We ran hybrid DFT (HSE06) on alpha-AgGaO2 (R-3m) and found that its calculated band gap is 2.07 eV. Experimentally, it has a band gap of 2.38 eV (α, delafossite).
We ran HSEsol on LaLuSe3 (Pnma) and found that its calculated band gap is 2.59 eV.
We ran SCAN+rVV10 on GaAl2As3 (Imm2) and found that its calculated band gap is 1.67 eV.
We ran DSH on SnTe2 (Fdd2) and found that its calculated band gap is 1.91 eV.
We ran hybrid DFT (HSE06) on L21 Co2FeGe (+1.6% [111] uniaxial strain) and found that its calculated band gap is 0.00 eV.
When Ga3Al5As8 (R3m) (on the lattice of Ga3Al5P8) is calculated with hybrid DFT (HSE06), the calculated band gap is 1.80 eV.
We ran DFT (r2SCAN) on Au4Zn3 (I4/mmm) and found that its calculated band gap is 0.00 eV.
We ran hybrid DFT (HSE06) on CGeV2 MAX phase and found that its calculated band gap is 0.00 eV. Experiment gives it a band gap of 0 eV (MAX phase, a metal, no gap).
When Ge2PbSnTe6 (P312) (biaxial ε_∥ = +1%, (0001) plane) is calculated with HSE12s+SOC, the calculated band gap is 0.00 eV.
We ran HISS on C4Cr3Nb (Pm-3m) and found that its calculated band gap is 0.00 eV.
When Ca2GeP2 (Cmc21) is calculated with hybrid DFT (HSE06), the calculated band gap is 0.65 eV.
We ran hybrid DFT (HSE06) on Ca2GaIrRuSi (Pmm2) (under +2.25% shear between [010] and [100]) and found that its calculated band gap is 0.00 eV.